DFT results

Task: estimate the BEEF-vdW result for a (11-20) slab of MgCd4S2Te3 [#160] (8.8 Å thin film).
Answer: electron affinity 4.2 eV

Q: What does DFT (r2SCAN) give for the (100) surface of VRh2Pt [Ama2] (8.6 Å film)?
A: The surface energy is 2.3 J/m².

Q: What does DFT (LDA) give for a neutral selenium interstitial in zirconium titanium selenide (ZrTi4Se10) [#164] (cell size N_atoms = 45)?
A: The density of states within about 0.4 eV of the Fermi level is 0.389 states/eV per atom.

Q: What does DFT (r2SCAN) give for Cu substituting for Mg (site 2 of 2) in Mg2Cd3Zn3S8 [Pm] (1 in 4) (remark: doubtful: the moment doesn't fit the electron count, so bands are partly filled on this k-mesh)?
A: The net spin moment of the cell is 0.824 μB and the largest spin moment on one atom is 0.355 μB.

Task: estimate the DFT (r2SCAN) result for BaZn2Sb2 [P4/nmm].
Answer: volume 27 Å³ per atom

Q: What does r2SCAN+SOC give for the Ti-Ta-Nb-Ru compound Ti3Ta2NbRu6 [#139]?
A: The density of states within about 0.4 eV of the Fermi level is 1.030 states/eV per atom.

Task: estimate the r2SCAN+SOC result for a (10-10) slab of Ta-Pd compound TaPd3 [#194] (14.2 Å thin film).
Answer: density of states within about 0.2 eV of the Fermi level 0.554 states/eV per atom

Q: What does HSE12s give for a (100) slab of GeSi2 [#141] (7.8 Å film with H-terminated surfaces)?
A: The calculated smallest direct gap is 1.848 eV.

Task: estimate the DFT (LDA) result for a (010) slab of Pd-Cu-In compound Pd4CuIn [#12] (7.6 Å thin film).
Answer: calculated band gap 0.0 eV

Task: estimate the HISS result for a zirconium substitutional on hafnium in Hf-Mo-Cr compound HfMoCr4 [#216] (1-in-4 replacement).
Answer: density of states within about 0.4 eV of the Fermi level 0.529 states/eV per atom

Task: estimate the r2SCAN0 result for MgCd2Te2Se [P1].
Answer: calculated band gap 2.9 eV

Q: What does r2SCAN+D3(BJ) give for TaSeS [#8] (remark: doubtful: it includes the strain energy of another functional's geometry)?
A: The energy of mixing from TaS2 and TaSe2 in the R-3m structure is -0.232 meV/atom.

Q: What does DFT (r2SCAN) give for O substituting for F (next to 1 Sc) in ScAg2CoF7 [Imma] (1 in 28) (remark: not the ground state)?
A: The net spin moment of the cell is 13 μB and the largest spin moment on one atom is 2.839 μB.

Task: estimate the PET-OMAD-S+D3(BJ) (machine-learned potential) result for a neutral vacant selenium site (site 2 of 4) in niobium tungsten rhenium selenide (NbW2ReSe8) [#44] (24-atom host supercell, chemical potentials taken from the elemental phases).
Answer: defect formation energy 2.8 eV

Q: What does PET-OMat-S (machine-learned potential) give for a neutral vacant strontium site (12-fold site) in strontium palladium antimonide (Sr3Pd4Sb4) [#47] (33-atom host supercell, chemical potentials taken from the elemental phases)?
A: The defect formation energy is 3.2 eV.

Q: What does rVV10 give for Mo2S3Te [#12]?
A: The bulk modulus is 50 GPa.